Computed values

With r2SCAN+rVV10, we obtain for the reaction O-H* + HfCp2Me2 → O-Hf(C5H5)2Me* + CH4 (HfCp2Me2 = bis(cyclopentadienyl)dimethylhafnium) at a full inhibitor layer of (dimethylamino)trimethylsilane (bound by SiMe3(NMe2) + H* → SiC3H9* + C2H7N; 2.8 per nm²), less one molecule per cell, on amorphous SiO2 surface with an OH density of 4.1 nm⁻² (supercell area of 1.45 nm²) (remark: not checked against measurements; one patch of a glass that a learned potential made; the slab has a lower form) a transition-state energy (relative to the separated reactants) of 0.25 eV, an activation barrier (from the adsorbed state) of 1.03 eV, a shift of the transition-state energy by the inhibitor (inhibited less uninhibited surface, each at its best site) of 0.99 eV, a reaction energy (from the separated reactants to the adsorbed products) of -1.69 eV and a reaction energy (from the separated reactants to the separated products) of -1.65 eV.